Calculated properties

With PET-OMat-S+D3(BJ) (machine-learned potential), we obtain for Cs2HfBrCl4I in I4mm a shear modulus (VRH average) of 5.90 GPa, a Young's modulus (Voigt–Reuss–Hill average) of 15.19 GPa, a single-crystal elastic constant C11 of 20.71 GPa, a single-crystal elastic constant C12 of 6.65 GPa, a single-crystal elastic constant C13 of 9.70 GPa and a single-crystal elastic constant C33 of 14.46 GPa.